Compound; Case; Functional; Remark; Infrared intensity (per cell, field normal to the surface) [km/mol]
SiO2(101) (α-cristobalite, 4.9 single silanols/nm²); "band of the bend of OH bonded to Si (mixed with the rock of CH3 bonded to C; antisymmetric N-C stretch of CH2 bonded to C and N; the higher in wavenumber of 2 such; one mode per cell) at the reacting site after the step O-SiMe3* + SiH2(NEt2)2 → O-SiH2(NEt2)* + SiMe3(NEt2) (earlier: SiMe3(NMe2) binds at O-H and loses NMe2 as HNMe2), slab model with a cell area of 1.6 nm²"; rev-vdW-DF2; "not checked against measurements; the product may have lower forms"; 1.3